Calculated properties

monoclinic zirconium dioxide, Ge_Zr-Ta_Zr, charge 0, spin 1/2, about C1 symmetry, nucleus: O with 1 Ge at 1.84 Å and 2 Zr at 2.07 to 2.17 Å, 1.84 Å from the atom with the most spin; DD-PBE0 on HSE06 geometries (remark: this charge is never the stable one); isotropic ¹⁷O hyperfine constant A_iso -51.6 MHz; ¹⁷O dipolar hyperfine coupling T (A∥ = a_iso + 2T) -13.8 MHz; eQV_zz/h at the ¹⁷O nucleus -3.88 MHz; Voronoi atomic spin population ρ 0.081 electrons
NO adsorbed on the clean Al(111) surface, non-dissociative adsorption, θ = 0.91 nm⁻²; r²SCAN+rVV10 (remark: at best metastable, as a reacted form is lower in r2SCAN+rVV10; some Bader basins are ill defined); q_ads (Bader, net) -2.42 e
rutile tin dioxide, Ca_Sn defect, μ_tot(q = 0) = 2 μB, μ_tot(q = -1) = 1 μB; HSE06 (remark: the carrier changes its orbital on the way; from an extrapolated curve; such barriers missed their lab check, and real ones can be far lower); classical barrier for electron capture at charge state 0 (configuration-coordinate diagram) 0.09 eV; Marcus barrier for electron capture in charge state 0 0.16 eV; classical hole-capture energy barrier from the crossing of the configuration-coordinate curves, initial charge -1 0.01 eV; Marcus activation energy for hole capture by the defect in charge state -1 0.01 eV
W-doped Σ3 (112)[1-10] symmetric tilt grain boundary of fcc Cu, Γ = 1/0.63 atoms/nm²; PBEsol (remark: the same calculation in r2SCAN missed its lab check); min E_seg vs. substitutional solute in bulk Cu (E_seg < 0: segregation favored) -0.22 eV
amorphous SiO2 between TiN(001) electrodes with 1.7 more O per nm², Ti atom (bonded to 5 N at 2.11 to 2.16 Å and 1 Si at 2.78 Å; 1.9 Å from the defect's centre; in the electrode's outer plane) at an O vacancy (1.9 Å into the amorphous SiO2 from the electrode's outer plane) in a stack; r²SCAN ΔSCF (remark: atoms' shifts narrowly missed their lab check; one small model of the interface); change in the same atom's Ti 2p binding energy on introducing the defect -0.43 eV
orthorhombic GeSe, Ce on Ge's site; r²SCAN+rVV10 with HSE06 band edges (remark: a further charge may be stable; not checked against measurements); highest stable charge q 1 e; lowest stable defect charge state 0.00 e
Mn at a (11-24)[1-100] STGB in hcp Ru, substitutional at Ru site, 1.55 solute atoms/nm²; LDA; magnetic moment of the Mn solute 2.82 μB
clean Si(001)-2×1, strained by +1.5% in its plane, neutral P atom on Si's site, 2.44 nm² cell; rev-vdW-DF2//r²SCAN+rVV10 (remark: r2SCAN+rVV10 missed its lab check; the reference's carrier lies at the surface, so it depends on that one's depth); segregation energy from the ninth atomic layer to the top atomic layer (negative if favourable) -0.90 eV; E_seg (9th → 2nd atomic layer), negative when favorable -0.33 eV; third-layer between-row segregation energy relative to the ninth layer, negative if favourable 0.02 eV; E_seg (9th → 3rd atomic layer, beneath a dimer row), negative when favorable -0.40 eV; E_seg from layer 9 to layer 4 between dimer rows, negative if favourable -0.04 eV; E_seg (9th → 4th atomic layer, beneath a dimer row), negative when favorable -0.47 eV
thermal ALD of Ni on Ni(111) from Ni(tmeda)Cl2, then SiH(CH3)3, doses: 10 Pa for 2 s then 100 Pa for 10 s, with 5 s purges, tmeda: tetramethylethylenediamine; a mean-field microkinetic model on r²SCAN+rVV10//rev-vdW-DF2 (worse than guessing on published processes) (remark: this model missed its lab check; the model has no sink for the precursor's carbon, so any that stays limits growth; some by-products' volatility is assumed; the precursor may be bound too weakly, as this method favours another spin; no growth of Ni, with solid C favoured; that may be false, as this functional puts deposition too far uphill); net growth per cycle of nickel at a deposition temperature of 100 °C 0.00 atoms/nm²; net growth per cycle of nickel at a deposition temperature of 200 °C 0.00 atoms/nm²; net growth per cycle of nickel at a deposition temperature of 300 °C 0.00 atoms/nm²; net growth per cycle of nickel at a deposition temperature of 400 °C 0.00 atoms/nm²
periodic bulk crystal of Cu2O in Pn-3m, etch reaction 1/2 Cu2O(s) + HCl(g) + TMEDA(g) → CuCl(TMEDA)(g) + 0.5 H2O(g) (TMEDA = tetramethylethylenediamine); HSE06-D3(BJ)//r²SCAN+rVV10 (remark: only r2SCAN+rVV10 has a lab check's verdict); overall reaction energy per atom removed -0.47 eV
beta-gallium(III) oxide, Li_Ga-Li_Ga, charge 0, on the Ga site with 4 O at 1.84 to 1.87 Å, atom: Li with 4 O at 1.85 to 2.05 Å, part of the defect; r²SCAN ΔSCF (remark: such values missed their lab check, which had only other elements); Li 1s BE shift referenced to the lithium-on-gallium defect with charge -2 1.22 eV; initial-state contribution to the Li 1s core-level shift relative to substitutional Li on the Ga site in charge state -2 1.27 eV; final-state contribution to the Li 1s core-level shift relative to Li on the Ga site in charge state -2 -0.05 eV
polar orthorhombic (Pca21) HfO2 with Ca on 6.25% of the cation sites and compensating vacancies on 3.12% of the O sites, (111)-oriented film at -2% epitaxial strain, biaxial, one Hf30Ca2O62 special quasirandom structure, uniform switching in which polar layers become spacers and vice versa; LDA (remark: not checked against measurements); activation barrier for ferroelectric switching 69.5 meV per formula unit; energy of the switched state relative to the initial state, with the dopant sites unchanged 55.5 meV per formula unit; ferroelectric polarization P_s along c, half of the total reversal 2P_s 52.7 μC/cm²
aqueous cleavage of the Si-N bond of SiCl(OH)2-NHSiH3 (a cluster model of nitride with leftover Cl) by H3PO4 with H3O⁺, 3 additional explicit water molecules, 1 M preassociated etchant, associative pathway; ωB97M-V/C-PCM//B3LYP-D4 (remark: this method missed its lab check); G(reactant complex) − G(separated reactants) at 25 °C 31.0 kJ mol⁻¹; ΔG_TS1 relative to the sum of the isolated reactants (Si–O bond making, T = 25 °C) 32.3 kJ mol⁻¹; Gibbs energy of the addition intermediate at 25 °C measured from the isolated reactants 15.0 kJ mol⁻¹; G_rel(TS2) at 25 °C (Si–N bond rupture, isolated reactants = 0) 39.7 kJ mol⁻¹; free energy of the product complex with respect to the isolated reactants at 25 °C -36.2 kJ mol⁻¹
layered hexagonal phase of AlN containing beryllium at 25% and titanium at 25% of the cation sites, constrained to stay flat, no applied stress, one SQS realization with cell contents Al24Be12Ti12N48; LDA (remark: not checked against measurements); ΔE vs. wurtzite (B4) 68.5 meV per formula unit
wurtzite beryllium oxide in P63mc, Re_Be defect; HSE06 (remark: spin-orbit coupling matters here, and is left out; less sure for a partly filled d or f shell; the host's gap may be too narrow); (-/0) level relative to the valence band maximum 6.46 eV; (-/0) level's depth below the conduction band minimum 3.10 eV; (3-/-) level relative to the valence band maximum 7.74 eV; (3-/-) level's depth below the conduction band minimum 1.82 eV; (4-/3-) level relative to the valence band maximum 8.51 eV; (4-/3-) level's depth below the conduction band minimum 1.06 eV
Langmuir–Hinshelwood step MoCl5* + H* → MoCl4* + HCl* on H-precovered (14.8 H per nm²), Si-terminated Mo3Si(110), surface cell area 1.35 nm²; harmonic transition-state theory on optB88-vdW//rev-vdW-DF2 (remark: the same calculation in rev-vdW-DF2 missed its lab check on clean surfaces' barriers; the layer rearranges into a higher form than its reference, and a lower one may exist; only an estimate, as no saddle converged; may be too fast, as any rise to the separated fragments isn't counted); common logarithm of the rate constant of the forward reaction in s⁻¹ per site, at 200 °C and unit coverages -0.1; common logarithm of the rate constant of the forward reaction in s⁻¹ per site, at 300 °C and unit coverages 2.4; common logarithm of the rate constant of the forward reaction in s⁻¹ per site, at 400 °C and unit coverages 4.2